We ran r²SCAN+rVV10 on Ruddlesden-Popper-type Sr4Hf3O10 ((001) layer biaxially strained by +2%, P21/c space group) (remark: not checked against measurements; the Ruddlesden-Popper cell can't hold tilts that may lower it) and found that its energy of the strained cell relative to the stress-free cell is 161.0 meV per formula unit and its average biaxial stress (+ tensile, − compressive) is 5.4 GPa.